Calculated properties

At the r2SCAN level, Ga3InP4 (space group No. 156) (ε_biax = -1.2% in the (10-10) plane) (remark: doubtful) shows a mean clamped-ion dielectric constant of 9.225 and a polarization-averaged long-wavelength refractive index of 3.037.